DFT results

Si$_2$TaTi [Pmmm], keeping the ZrTiSi$_2$ lattice / PBEsol (remark: without LO-TO splitting) / highest-frequency Γ mode without LO–TO splitting: 330 cm⁻¹
CGe$_2$O$_2$, free-standing 2D crystal / PBEsol (remark: without LO-TO splitting) / highest-frequency Γ mode without LO–TO splitting: 822 cm⁻¹
PdTe2 [P-3m1], +2% uniaxial strain along [1-100] / PBEsol (remark: without LO-TO splitting) / highest-frequency Γ mode without LO–TO splitting: 183 cm⁻¹
Co$_3$Ni$_2$Pd$_5$ [Cmmm] / EAM (force field) (remark: without LO-TO splitting) / highest-frequency Γ mode without LO–TO splitting: 257 cm⁻¹